{"compound": "Ru₂AlNi", "space_group": "Pmm2", "method": "MS1", "remark": "doubtful: it includes the strain energy of another functional's geometry", "formation energy [eV/atom]": -0.23}
{"compound": "Ba₂HgO₂Cl₂", "space_group": "C2/m", "method": "SCAN+rVV10", "calculated band gap [eV]": 3.90}
{"compound": "TaNbO₂Br₄I₂", "space_group": "Cm", "system": "uniaxially strained by +1.6% along [001]", "method": "rVV10", "remark": "without LO-TO splitting", "highest zone-center phonon frequency [cm-1]": 426}
{"compound": "Mo₂C", "space_group": "Pnnm", "method": "DFT-r2SCAN", "phonon-limited resistivity at 300 K [μΩ cm]": 21.9, "expt.": "Mo2C (phase not stated): resistivity 97 μΩ cm"}
{"compound": "PtMn", "space_group": "P4/mmm", "system": "uniaxially strained by -1.6% along [001]", "method": "DFT-HSE06", "energy relative to the unstrained cell [meV/atom]": 1.228, "uniaxial stress, positive in tension [GPa]": -1.352}
{"compound": "Sc₂Hf₂O₇", "space_group": "C2/m", "method": "DFT-HSE06", "calculated smallest direct gap [eV]": 6.277}
{"compound": "ε-Fe2N-type V₂C", "method": "DFT-PBEsol", "elastic constant C33 [GPa]": 460.4, "elastic constant C44 [GPa]": 141.3, "Poisson's ratio (Hill average)": 0.278, "longitudinal speed of sound in a polycrystal [km/s]": 8.708, "transverse speed of sound in a polycrystal [km/s]": 4.829, "elastic Debye temperature [K]": 728.7, "expt.": "V2C (phase not stated): Debye temperature 490 K (calorimetric, low-temperature specific heat)"}
{"compound": "Sc3In2AgSe8", "space_group": "R3m", "method": "DFT-PBEsol", "formation energy [eV/atom]": -1.09}
{"compound": "BaCaMg₄Sb₂Bi₂", "space_group": "Cm", "method": "PET-OMAD-S (machine-learned potential)", "elastic Debye temperature [K]": 221.9}
{"compound": "tetragonal perovskite SnTiO₃", "space_group": "P4mm", "method": "DFT-r2SCAN", "remark": "doubtful: two programs disagree under PBEsol", "lattice constant c [Å]": 4.578}
{"compound": "TaW₃Mo₄", "space_group": "Pmmm", "system": "biaxially strained by +1.5% in the (100) plane", "method": "AM05", "density of states within about 0.2 eV of the Fermi level [states/eV per atom]": 0.547}
{"compound": "Cd₃S₂Se", "space_group": "Cmc2₁", "method": "DFT (LDA)", "calculated smallest direct gap [eV]": 0.723}
{"compound": "BaAgS₂", "space_group": "P4/mmm", "method": "DFT-r2SCAN", "lattice constant a [Å]": 4.982, "lattice constant c [Å]": 4.216, "density [g/cm³]": 4.908, "mean distance to the nearest neighbour [Å]": 2.684, "mean distance from S to its 2 nearest neighbours [Å]": 2.491}
{"compound": "TiRu₃RhAl₃", "space_group": "Amm2", "method": "rSCAN", "density of states within about 0.2 eV of the Fermi level [states/eV per atom]": 0.441}
{"compound": "Zn₂TiSnO₆", "space_group": "R3", "system": "with the lattice vectors of Zn₂TiGeO₆", "method": "SevenNet-l3i5+D3(BJ) (machine-learned potential)", "lowest optical phonon at the zone centre (negative if imaginary) [cm⁻¹]": 124.1}
{"compound": "Ti₂Mn₃Fe", "space_group": "R3̄m", "system": "with the lattice vectors of Sc₂Mn₃Fe", "method": "SevenNet-0 (machine-learned potential)", "remark": "without LO-TO splitting", "highest zone-center phonon frequency [cm-1]": 248}
{"compound": "KSeO2F", "space_group": "P21/m", "method": "DFT-HSE06", "calculated band gap [eV]": 5.19}
{"compound": "CsH₂I", "space_group": "Pmmn", "method": "DFT-r2SCAN", "remark": "without LO-TO splitting", "highest zone-center phonon frequency [cm-1]": 4347}
{"compound": "Co2CdGe2", "space_group": "P-3m1", "method": "DFT-r2SCAN", "density [g/cm³]": 8.415, "mean distance to the nearest neighbour [Å]": 2.367, "lattice constant a [Å]": 4.284, "lattice constant c [Å]": 4.663, "mean distance from the Cd site to its 6 nearest neighbours [Å]": 2.584}
{"compound": "Rb₂HgGeSe₄", "space_group": "I4̄2m", "system": "biaxially strained by -1% in the (100) plane", "method": "DFT-r2SCAN", "lowest optical phonon at the zone centre (negative if imaginary) [cm⁻¹]": 33.12, "mean electronic relative permittivity": 5.303, "long-wavelength refractive index (mean over directions)": 2.303}
{"compound": "La₂OSe₂", "space_group": "Ibam", "method": "r2SCAN+D3(BJ)-ATM", "formation energy [eV/atom]": -2.90}
{"compound": "Rb₂PdS₂", "space_group": "Immm", "method": "PBEsol+DMFT", "calculated band gap [eV]": 1.54}
{"compound": "Sr₂CdTeO₆", "space_group": "Fm3̄m", "method": "DFT-r2SCAN", "formation energy [eV/atom]": -2.16}
{"compound": "Au₅InAl₄", "space_group": "P4/mmm", "method": "DFT-HSE06", "volume [Å³/atom]": 17.4}